Simulation summary

According to PBEsol on HSE06 geometries, the Vac_O-Vac_Sr complex in tetragonal STO (charge +1, spin 1/2, on the O site with 4 Sr and 2 Ti at a mean 2.49 Å, about C1 symmetry, nucleus: Sr with 12 O at 2.64 to 2.96 Å, 2.94 Å from the atom with the most spin) (remark: this charge is never the stable one; some of the distortion may be the host's own) has an electric quadrupole coupling constant of strontium-87 of -17.5 MHz and a spin density integrated over the atom's Voronoi cell of -0.002 electrons.